DFT results

With DFT (PBEsol), we obtain for LiLa3Mg2Ag3As6 (#157) a formation energy of -0.8 eV/atom.

Calculations on Cs2Th2Se5 (Cmc21) with r2SCAN+rVV10 yield a formation energy of -1.9 eV/atom.

Calculations on Ni7Nb16VO48 (C2) with r2SCAN+U yield a formation energy of -2.7 eV/atom.

Calculations on Ti6O7 (#96) with r2SCAN meta-GGA yield a formation energy of -2.8 eV/atom.